First-principles data

## Ga1 In1 Te3 in Cc, No. 9
PET-OMat-S+D3(BJ) (machine-learned potential) results
formation energy per atom: -0.3 eV per atom

## CaPbO3 in Pnma, (001) surface, 5.7 Å film
HSE06 hybrid DFT results
calculated VBM–CBM gap: 2.3 eV